| Formula | Space group | System | Method | Remark | Result |
|---|---|---|---|---|---|
| gas-phase reaction SiH3Cl + NH3 → SiH3(NH2) + HCl | - | - | r2SCAN-D4//PBE0-D3(BJ) | - | enthalpy of reaction at 298 K 45.9 kJ/mol |
| isolated neutral Cd–La atom pair | - | putative electronic ground state | scalar-relativistic r2SCAN | - | E(HOMO) at a distance of 2.4 Å -3.18 eV; E(HOMO) at a distance of 2.6 Å -3.26 eV; E(HOMO) at a distance of 2.8 Å -3.29 eV; E(HOMO) at a distance of 3 Å -3.33 eV |
| clean Si(001)-2×1, strained by +1.5% in its plane | - | reaction Te (adatom) + Si (top layer) → Te (top layer) + Si (adatom) (an adatom's exchange into the top layer), 2.44 nm² cell | transition-state theory on rev-vdW-DF2//r2SCAN+rVV10 | not checked against measurements; a bare dimer is flat rather than buckled in some state; a lower path may exist; a structure isn't fully relaxed; on this stretched face a flat dimer may be lower | log₁₀ of the first-order rate constant for barrier crossing at 400 °C, in s⁻¹ -1.8; log₁₀ of the first-order rate constant for barrier crossing at 600 °C, in s⁻¹ 1.7; log₁₀ of the first-order rate constant for barrier crossing at 800 °C, in s⁻¹ 3.8; log₁₀ of the first-order rate constant for barrier crossing at 1000 °C, in s⁻¹ 5.3 |
| uncovered (111) face of aluminum | - | surface Al atom (bonded to 9 Al, and to Cl of the adsorbate; 0.1 Å above the adsorbate-free surface's top heavy atom; one of 2 alike) beside intact adsorbed BCl3, at a coverage of 0.91/nm² | r2SCAN ΔSCF on r2SCAN+rVV10 geometries | its lab check passed, but had no case like this | binding energy E_b of the aluminum 2p3/2 level with respect to the Fermi energy after calibration to one experimental line 73.01 eV; ΔE_B(Al 2p3/2) relative to the substrate line 0.36 eV; initial-state contribution to the substrate-referenced aluminum 2p3/2 binding-energy shift 0.41 eV; relaxation contribution to the Al 2p3/2 chemical shift with respect to the substrate peak -0.05 eV |
| wurtzite AlN(0001) film sandwiched between Ti-terminated TiN(111) electrodes under short-circuit conditions | - | 12-cation-layer monodomain film, abrupt interfaces, NaCl-type TiN strained to match | r2SCAN+rVV10 | not checked against measurements; sensitive to spin | through-thickness electric field in the film (positive along P, negative against it) 1.4 MV/cm |
| wurtzite aluminum nitride | P6_3mc, hexagonal | tantalum in an interstitial position | HSE06 | a lower state may be missing; this method missed its lab check on levels | emission FWHM at 300 K for hole capture in charge state +2 0.57 eV |
| solution-phase reaction HCl + In(OH)2(PH2)(H2O) → PH3 + InCl(OH)2(H2O) (solvent: water) | - | pure water as a continuum only, non-dissociated solutes at 1 mol/L | ωB97M-V/SMD//B3LYP-D4 | checked against only a few measurements | ΔG of reaction (25 °C) -66.9 kJ/mol; reaction energy (electronic, no ZPE or thermal corrections) -64.8 kJ/mol |
| clean Co(0001) single-crystal surface | - | ordered monolayer of the amine C18H39N (R-NH2 → RNH2*, R = octadecyl), 5.44 × 10¹⁴ molecules/cm², 2 per cell | rev-vdW-DF2 | not checked against measurements | per-molecule reaction energy ΔE_r (from the uncoated surface and gaseous reactant, ΔE_r < 0 favorable) -2.15 eV; ΔE_rxn per unit area (vs uncoated surface + gas, negative if exothermic) -11.7 eV/nm²; bare-surface work function Φ_0 5.23 eV |